First-principles data

| crystal | symmetry | method | result |
|---|---|---|---|
| Ca<sub>3</sub>ZrSn<sub>2</sub>O<sub>9</sub> | Cmmm, orthorhombic | GGA-PBE | volume per atom 13.7 A^3/atom |
| Sn<sub>2</sub>CGe | R3m, rhombohedral | PET-OMat-S (machine-learned potential) | compression modulus 62 GPa |